{"formula": "4H-silicon carbide", "case": "O_C-v_Si complex, 4H polytype, charge 0, spin 1, on the hexagonal site of C and the quasi-cubic site of Si, about Cs symmetry, nucleus: C with 4 Si at 1.88 to 1.90 Å, 2.95 Å from the atom with the most spin, mean of 2 alike", "xc": "HSE", "A_iso(¹³C) [MHz]": 7.19, "axial component b of the carbon-13 hyperfine tensor (A∥ = a + 2b) [MHz]": 1.79, "net spin within the atom's Voronoi cell [electrons]": 0.032, "integrated s spin density inside the atomic PAW sphere [electrons]": 0.003, "p-orbital spin population in the atom's PAW sphere [electrons]": 0.018}
{"formula": "carbon", "sg": "Fd-3m", "case": "point defect Cl_C, charge -1, spin 1, about C2v symmetry, nucleus: C with 4 C at 1.53 to 1.59 Å, 3.7 Å from the atom with the most spin, mean of 2 alike", "xc": "DD-PBE0 on HSE06 geometries", "A_iso(¹³C) [MHz]": 15.8, "axial component b of the carbon-13 hyperfine tensor (A∥ = a + 2b) [MHz]": 0.52, "net spin within the atom's Voronoi cell [electrons]": 0.013}
{"formula": "α-quartz silica", "case": "C_O-Cu_i complex, charge +1, spin 1, about C1 symmetry, nucleus: C with 2 Si at 1.79 Å and 1 Cu at 1.90 Å, part of the defect and with the most spin", "xc": "r2SCAN on HSE06 geometries", "remark": "the ground state is unsure; in a test radical the isotropic part was over 25% off the all-electron value", "A_iso(¹³C) [MHz]": 93.8, "axial component b of the carbon-13 hyperfine tensor (A∥ = a + 2b) [MHz]": -26.2}